Computed values

Crystal	Symmetry	Functional	Result
CFTS	I-42m	r²SCAN	distance to the next valence band of its spin 0.44 eV
Tl3CeU2Se6	C2/m	r2SCAN+rVV10	distance to the next valence band of its spin 0.02 eV
Lu2MgCrO6	P-1	r2SCAN+U	distance to the next valence band of its spin 0.09 eV
Ba3MnRu2O9	P-3m1	r2SCAN+U	distance to the next valence band of its spin 0.03 eV
Li2NiSnO4	I-4m2	r2SCAN+U	distance to the next valence band of its spin 0.14 eV
Cm2PoO2	I4/mmm	r²SCAN	distance to the next valence band of its spin 0.26 eV
BiFeO3	Pm	r2SCAN+U	distance to the next valence band of its spin 0.00 eV
MnGaF5	C2/c	r2SCAN+U	distance to the next valence band of its spin 0.73 eV
KLaPuBr6	P-31c	r2SCAN+rVV10	distance to the next valence band of its spin 0.00 eV
RbCoNpS3	P21/m	r2SCAN+rVV10	distance to the next valence band of its spin 0.15 eV
PbCo2(HPO3)3	Cm	r2SCAN+U	distance to the next valence band of its spin 0.06 eV
Tl3Ca2OsO6	C2/m	r²SCAN	distance to the next valence band of its spin 0.00 eV
NpOAt	P4/nmm	r2SCAN+rVV10	distance to the next valence band of its spin 0.00 eV
Sr3Fe2O5	Cmmm	r2SCAN+U	distance to the next valence band of its spin 0.15 eV
SrNi2Fe(PO4)3	Imma	r2SCAN+U	distance to the next valence band of its spin 0.00 eV
GaCr5S8	Cm	r²SCAN	distance to the next valence band of its spin 0.10 eV
Mg30CoCrO32	P4/mmm	r2SCAN+U	distance to the next valence band of its spin 0.00 eV; distance to the valence top of the other spin 0.78 eV
C4H8O8V	Aea2	r2SCAN+U+rVV10	distance to the next valence band of its spin 0.00 eV; distance to the valence top of the other spin 1.60 eV
BaMnS3	P63/mmc	r²SCAN	distance to the next valence band of its spin 0.24 eV
Li4Fe2O5	Cmmm	r2SCAN+U	distance to the next valence band of its spin 0.18 eV
CaMn2O4	Cmcm	r2SCAN+U	distance to the next valence band of its spin 0.00 eV
CaMg14TiO16	P4/mmm	r2SCAN+U	distance to the next valence band of its spin 0.02 eV
Mn9Te8	P1	r2SCAN+rVV10	distance to the next valence band of its spin 0.17 eV
Na2Ag3F8	P-1	r²SCAN	distance to the next valence band of its spin 0.01 eV